When Co<sub>2</sub>ClF<sub>3</sub> (space group P-1, triclinic) is calculated with r2SCAN+U+rVV10, the theoretical density is 4.20 g/cm³ and the signed distance to the hull of all other phases (positive above) is 49 meV/atom.
We ran PET-OMat, harmonic, on a structure that the potential relaxed and DFT didn't on NdNi2SbO6 (space group Pnma) and found that its lowest Γ-point optical phonon frequency from a machine-learned potential (negative if imaginary) is 81 cm-1, its maximum phonon frequency at Γ from a machine-learned interatomic potential (no NAC) is 711 cm-1, its MLIP-predicted frequency of the softest cell-doubling mode (negative for an unstable mode) is 48 cm-1, its MLIP minimum phonon frequency ω<sub>min</sub> (negative if imaginary, otherwise 0) is 0 cm-1, its MLIP maximum phonon frequency is 723 cm-1 and its average vibrational frequency calculated with a machine-learned force field is 336 cm-1.